Computed values

1. holmium pyrogermanate (P4<sub>1</sub>2<sub>1</sub>2): DFT-r2SCAN band center of the strongest IR absorption 680 cm-1, band strength A of the most intense IR absorption 1664 km/mol, IR intensity summed over all modes 7554 km/mol, highest LO frequency of the IR-active modes 901 cm-1
2. Hg<sub>2</sub>AgBS<sub>4</sub> (Pmn2<sub>1</sub>): DFT-r2SCAN n (E ∥ a) 2.783, refractive index for light polarized along the b axis 2.795, n<sub>c</sub> 2.929